crystal, system, theory, remark, result
the reaction hfac* + O* → CF3C(O)CC(CF3)O* + OH* on Rh(111), hfac: hexafluoroacetylacetonate, rev-vdW-DF2, -, "C–H distance in the transition state, breaking bond 1.38 Å; r(H···O) of the newly forming bond in the transition structure 1.26 Å; transition-state imaginary-mode wavenumber with immobile slab atoms, sign dropped 1307 cm⁻¹; net charge on the adsorbate at the saddle point (Bader partitioning) -1.30 e; ZPVE correction to the forward barrier height -0.14 eV"
elementary step CH₃NC(CH₃)NCH* + O* → CH₃NC(CH₃)NC* + OH* on Ni(111), -, rev-vdW-DF2, -, "C–H distance in the transition state, breaking bond 1.43 Å; r(H···O) of the newly forming bond in the transition structure 1.26 Å; transition-state imaginary-mode wavenumber with immobile slab atoms, sign dropped 1616 cm⁻¹; net charge on the adsorbate at the saddle point (Bader partitioning) -1.22 e; ZPVE correction to the forward barrier height -0.16 eV"
cyclo[CH₂CH₂CH₂CH₂CH]_ads → cyclo[CH₂CH₂CH₂CHCH]_ads + H_ads at the ruthenium (0001) surface, -, rev-vdW-DF2, -, "C–H distance in the transition state, breaking bond 1.44 Å; transition-state imaginary-mode wavenumber with immobile slab atoms, sign dropped 728 cm⁻¹; net charge on the adsorbate at the saddle point (Bader partitioning) -0.18 e; ZPVE correction to the forward barrier height -0.10 eV"
reaction Mo((CH3)3CN)* → Mo(CH3C(CH2)(CH3)N)* + H* on Si-terminated tetragonal MoSi2(112), -, rev-vdW-DF2, "the barrier may be too low, as DFT didn't follow the whole path", "C–H distance in the transition state, breaking bond 1.78 Å; transition-state imaginary-mode wavenumber with immobile slab atoms, sign dropped 641 cm⁻¹; net charge on the adsorbate at the saddle point (Bader partitioning) -0.78 e; ZPVE correction to the forward barrier height -0.17 eV"
CH₃CH₂CH₂C(ads) → CH₃CH₂CHC(ads) + H(ads) on NiSi(111) with mixed Ni/Si termination, -, rev-vdW-DF2, -, "C–H distance in the transition state, breaking bond 1.57 Å; transition-state imaginary-mode wavenumber with immobile slab atoms, sign dropped 790 cm⁻¹; net charge on the adsorbate at the saddle point (Bader partitioning) -1.76 e; ZPVE correction to the forward barrier height -0.14 eV"
reaction Ru(acac)3* → Ru(CH3C(O)CC(CH3)O)(acac)2* + H* on Ru/Si-terminated CsCl-type RuSi(110), acac: acetylacetonate, rev-vdW-DF2, "the barrier may be too low, as DFT didn't follow the whole path", "C–H distance in the transition state, breaking bond 1.57 Å; transition-state imaginary-mode wavenumber with immobile slab atoms, sign dropped 607 cm⁻¹; net charge on the adsorbate at the saddle point (Bader partitioning) -0.91 e; ZPVE correction to the forward barrier height -0.17 eV"
elementary step CH₃CH₂C(O)CHCCHCH* + O* → CH₃CH₂C(O)CHCCHC* + OH* on Ir(211), -, rev-vdW-DF2, -, "C–H distance in the transition state, breaking bond 1.28 Å; r(H···O) of the newly forming bond in the transition structure 1.28 Å; transition-state imaginary-mode wavenumber with immobile slab atoms, sign dropped 1254 cm⁻¹; net charge on the adsorbate at the saddle point (Bader partitioning) -1.41 e; ZPVE correction to the forward barrier height -0.13 eV"
CHCHCH* → CHCHC* + H* on the Al-terminated RuAl(100) surface, -, rev-vdW-DF2, -, "C–H distance in the transition state, breaking bond 1.80 Å; transition-state imaginary-mode wavenumber with immobile slab atoms, sign dropped 751 cm⁻¹; net charge on the adsorbate at the saddle point (Bader partitioning) -2.58 e; ZPVE correction to the forward barrier height -0.14 eV"
the reaction cyclo[C(CH2CH3)(O)CCHCHCHCH]* → cyclo[C(CH2CH3)(O)CCCHCHCH]* + H* on Mo(321), -, rev-vdW-DF2, -, "C–H distance in the transition state, breaking bond 1.51 Å; transition-state imaginary-mode wavenumber with immobile slab atoms, sign dropped 1071 cm⁻¹; net charge on the adsorbate at the saddle point (Bader partitioning) -2.28 e; ZPVE correction to the forward barrier height -0.20 eV"
cyclo[CH₂CHCHCHCHCHCHCH]* → cyclo[CCHCH₂CHCHCHCHCH]* + H* on Al-terminated θ-CuAl₂(001), -, rev-vdW-DF2, the surface itself rearranges, "C–H distance in the transition state, breaking bond 1.47 Å; transition-state imaginary-mode wavenumber with immobile slab atoms, sign dropped 933 cm⁻¹; net charge on the adsorbate at the saddle point (Bader partitioning) -2.74 e; ZPVE correction to the forward barrier height -0.24 eV"
elementary step CH₃CH₂CH₂CH₃* → CH₃CH₂CH₂CH₂* + H* on the Al-terminated (110) surface of γ-TiAl, -, rev-vdW-DF2, -, "C–H distance in the transition state, breaking bond 1.56 Å; transition-state imaginary-mode wavenumber with immobile slab atoms, sign dropped 1340 cm⁻¹; net charge on the adsorbate at the saddle point (Bader partitioning) -0.76 e; ZPVE correction to the forward barrier height -0.18 eV"
the reaction CHOH* → COH* + H* on Si-terminated Mo5Si3(110), -, rev-vdW-DF2, -, "C–H distance in the transition state, breaking bond 1.62 Å; transition-state imaginary-mode wavenumber with immobile slab atoms, sign dropped 700 cm⁻¹; net charge on the adsorbate at the saddle point (Bader partitioning) -0.55 e; ZPVE correction to the forward barrier height -0.11 eV"
the reaction CH3CNCH2* → CH3CNCH* + H* on Ni-terminated δ-Ni2Si(100) (axes b < a < c), -, rev-vdW-DF2, -, "C–H distance in the transition state, breaking bond 1.81 Å; transition-state imaginary-mode wavenumber with immobile slab atoms, sign dropped 659 cm⁻¹; net charge on the adsorbate at the saddle point (Bader partitioning) -0.25 e; ZPVE correction to the forward barrier height -0.16 eV"
the reaction CH3* → CH2* + H* on Al-terminated Al3Ti(110), -, rev-vdW-DF2, -, "C–H distance in the transition state, breaking bond 1.68 Å; transition-state imaginary-mode wavenumber with immobile slab atoms, sign dropped 880 cm⁻¹; net charge on the adsorbate at the saddle point (Bader partitioning) -1.71 e; ZPVE correction to the forward barrier height -0.19 eV"
HCO* → CO* + H* on the Si-terminated Mo₃Si(110) surface, -, rev-vdW-DF2, the saddle is mainly another motion than the bond's breaking, "C–H distance in the transition state, breaking bond 1.16 Å; transition-state imaginary-mode wavenumber with immobile slab atoms, sign dropped 203 cm⁻¹; net charge on the adsorbate at the saddle point (Bader partitioning) -0.40 e; ZPVE correction to the forward barrier height -0.05 eV"
C₂H₄(ads) → CH₂CH(ads) + H(ads) on the Pt(111) surface, -, rev-vdW-DF2, -, "C–H distance in the transition state, breaking bond 1.53 Å; transition-state imaginary-mode wavenumber with immobile slab atoms, sign dropped 764 cm⁻¹; net charge on the adsorbate at the saddle point (Bader partitioning) 0.05 e; ZPVE correction to the forward barrier height -0.15 eV"
CH₃C(CH)CH₂(ads) → CH₃C(CH)CH(ads) + H(ads) on ε-TaN(101̄1) (N termination), -, rev-vdW-DF2, -, "C–H distance in the transition state, breaking bond 1.50 Å; transition-state imaginary-mode wavenumber with immobile slab atoms, sign dropped 1127 cm⁻¹; net charge on the adsorbate at the saddle point (Bader partitioning) -1.32 e; ZPVE correction to the forward barrier height -0.06 eV"
CH₂CH* → CH₂C* + H* on the Si-terminated CoSi₂(111) surface, -, rev-vdW-DF2, -, "C–H distance in the transition state, breaking bond 1.64 Å; transition-state imaginary-mode wavenumber with immobile slab atoms, sign dropped 577 cm⁻¹; net charge on the adsorbate at the saddle point (Bader partitioning) -1.01 e; ZPVE correction to the forward barrier height -0.17 eV"
C5H5* → cyclo[CCHCHCHCH]* + H* on Al/Sc-terminated Al₃Sc(111), -, rev-vdW-DF2, -, "C–H distance in the transition state, breaking bond 1.67 Å; transition-state imaginary-mode wavenumber with immobile slab atoms, sign dropped 1390 cm⁻¹; net charge on the adsorbate at the saddle point (Bader partitioning) -1.54 e; ZPVE correction to the forward barrier height -0.21 eV"
CH₃CHCH₃_ads → CH₃CCH₃_ads + H_ads on silicon-terminated TiSi₂(111) with the C54 structure, -, rev-vdW-DF2, -, "C–H distance in the transition state, breaking bond 1.78 Å; transition-state imaginary-mode wavenumber with immobile slab atoms, sign dropped 705 cm⁻¹; net charge on the adsorbate at the saddle point (Bader partitioning) -1.17 e; ZPVE correction to the forward barrier height -0.16 eV"